Simulation summary

Task: estimate the MACE-MPA-0 (machine-learned potential) result for Y4AgAuZn2 [No. 25].
Answer: bulk modulus 64 GPa

Task: estimate the GGA-PBEsol result for Al2B6N5P3 [No. 156] ([1-100] axis strained uniaxially by -1%).
Answer: V/N 9.2 Å3/atom

Task: estimate the GGA-PBEsol result for U3O8 [No. 65] (C222 before optimization).
Answer: ΔHf -3.14 eV/atom
Experimentally, U3O8 (Amm2) has a formation enthalpy of -854 kcal/mol (298 K).

Q: What does BEEF-vdW give for Cd3Hg2Te5 [Imm2]?
A: The ΔHf is -0.28 eV/atom.